Simulation summary

Calculations on KAs2 (C2/m) with AFQMC on cohesion (with the RPA's size correction) yield a cohesive energy from auxiliary-field quantum Monte Carlo of 2.71 eV per atom and a relative correlation contribution to the cohesive energy of 62 %. With r2SCAN, we obtain for CuPt2Si (Fm-3m, cubic) a magnetic moment per atom of 0.0 Bohr magnetons per atom.